Computed values

[r²SCAN+rVV10] Cs2NiMnS4 [Fddd]: nearest-neighbour Mn–S distance = 2.19 angstrom, nearest-neighbour Ni–S distance = 2.20 angstrom, nearest-neighbour Cs–S distance = 3.54 angstrom
[DFT (r2SCAN)] Sc3NiAl3Sn2 [P-62m]: nearest-neighbour Ni–Al distance = 2.55 angstrom, nearest-neighbour Sc–Ni distance = 2.67 angstrom, nearest-neighbour Al–Sn distance = 2.80 angstrom
[DFT (r2SCAN)] intermetallic NbV₄In [No. 216]: nearest-neighbour spacing d(V–V) = 2.47 angstrom, nearest-neighbour Nb–V distance = 2.97 angstrom, nearest-neighbour V–In distance = 2.98 angstrom
[DFT (r2SCAN)] Cs2LiAgF6 [P-3m1]: nearest-neighbour Li–F distance = 2.05 angstrom, nearest-neighbour Ag–F distance = 2.08 angstrom, nearest-neighbour Cs–F distance = 3.14 angstrom
[r²SCAN+rVV10] C₆H₉BrN₂O₆P₂ [No. 2]: nearest-neighbour H–O distance = 1.01 angstrom, nearest-neighbour H–N distance = 1.02 angstrom, nearest-neighbour C–H distance = 1.08 angstrom, nearest-neighbour C–N distance = 1.34 angstrom, nearest-neighbour spacing d(C–C) = 1.37 angstrom, nearest-neighbour P–O distance = 1.49 angstrom
[DFT (r2SCAN)] Na₄Au₂AsP [No. 38]: nearest-neighbour Au–P distance = 2.39 angstrom, nearest-neighbour Au–As distance = 2.52 angstrom, nearest-neighbour Na–P distance = 2.95 angstrom, nearest-neighbour Na–As distance = 2.96 angstrom
[DFT (r2SCAN)] zirconium aluminum nitride Zr₃Al₃N [No. 227]: nearest-neighbour Zr–N distance = 2.29 angstrom, nearest-neighbour spacing d(Al–Al) = 2.66 angstrom
[DFT (r2SCAN)] lithium copper oxide Li₆CuO₄ [No. 137]: nearest-neighbour Li–O distance = 1.87 angstrom, nearest-neighbour Cu–O distance = 1.96 angstrom
[DFT (r2SCAN)] DySnF7 [P21]: nearest-neighbour Sn–F distance = 1.96 angstrom, nearest-neighbour Dy–F distance = 2.16 angstrom
[DFT (r2SCAN)] intermetallic CaNi₂Al₂ [No. 129]: nearest-neighbour Ni–Al distance = 2.37 angstrom, nearest-neighbour Ca–Ni distance = 3.11 angstrom
[r²SCAN+rVV10] Hg4PaI5 [I4/m]: nearest-neighbour Pa–I distance = 2.89 angstrom, nearest-neighbour spacing d(Hg–Hg) = 3.08 angstrom
[DFT (r2SCAN)] CeAuGeH [No. 129]: nearest-neighbour Ce–H distance = 2.44 angstrom, nearest-neighbour Au–Ge distance = 2.67 angstrom
[DFT (r2SCAN)] yttrium tin antimonide Y₂Sn₃Sb [No. 141]: nearest-neighbour spacing d(Sn–Sn) = 2.91 angstrom, nearest-neighbour Sn–Sb distance = 3.08 angstrom, nearest-neighbour Y–Sn distance = 3.18 angstrom
[DFT (r2SCAN)] intermetallic Zr₂Ni₃Rh₃ [No. 47]: nearest-neighbour spacing d(Ni–Ni) = 2.66 angstrom, nearest-neighbour Ni–Rh distance = 2.68 angstrom, nearest-neighbour Zr–Rh distance = 2.69 angstrom
[DFT (r2SCAN)] CsUNbO6 [P21/c]: nearest-neighbour Nb–O distance = 1.75 angstrom, nearest-neighbour U–O distance = 1.80 angstrom, nearest-neighbour Cs–O distance = 3.09 angstrom
[DFT (r2SCAN)] MgZrSn [Pnma]: nearest-neighbour Mg–Sn distance = 2.76 angstrom, nearest-neighbour Zr–Sn distance = 2.98 angstrom
[r²SCAN+rVV10] C₂₀H₈O₆ [No. 109]: nearest-neighbour C–H distance = 1.08 angstrom, nearest-neighbour C–O distance = 1.22 angstrom, nearest-neighbour spacing d(C–C) = 1.34 angstrom
[DFT (r2SCAN)] intermetallic Ba₂Sc₂Mg₁₅ [No. 166]: nearest-neighbour spacing d(Sc–Sc) = 3.00 angstrom, nearest-neighbour spacing d(Mg–Mg) = 3.04 angstrom, nearest-neighbour Ba–Sc distance = 3.77 angstrom
[DFT (r2SCAN)] intermetallic Sc₂RhGa₈ [No. 123]: nearest-neighbour Rh–Ga distance = 2.50 angstrom, nearest-neighbour spacing d(Ga–Ga) = 2.79 angstrom, nearest-neighbour Sc–Ga distance = 2.87 angstrom
[DFT (r2SCAN)] tantalum niobium ruthenium antimonide TaNbRu₂Sb₂ [No. 6]: nearest-neighbour Ru–Sb distance = 2.66 angstrom, nearest-neighbour Ta–Ru distance = 2.66 angstrom, nearest-neighbour Nb–Ru distance = 2.67 angstrom
[r²SCAN+rVV10] Fr₃Sb₂Cl₉ [No. 164]: nearest-neighbour Sb–Cl distance = 2.51 angstrom, nearest-neighbour Fr–Cl distance = 3.74 angstrom
[DFT (r2SCAN)] intermetallic Rh₃PdIn₄ [No. 166]: nearest-neighbour Rh–In distance = 2.77 angstrom, nearest-neighbour Pd–In distance = 2.80 angstrom
[DFT (r2SCAN)] intermetallic Ba₂Ag₃GaAl₄ [No. 115]: nearest-neighbour Ag–Al distance = 2.69 angstrom, nearest-neighbour Ga–Al distance = 2.69 angstrom, nearest-neighbour Ba–Al distance = 3.51 angstrom
[DFT (r2SCAN)] intermetallic Pd₁₂AgAl₃ [No. 123]: nearest-neighbour Pd–Al distance = 2.70 angstrom, nearest-neighbour spacing d(Pd–Pd) = 2.71 angstrom, nearest-neighbour Pd–Ag distance = 2.77 angstrom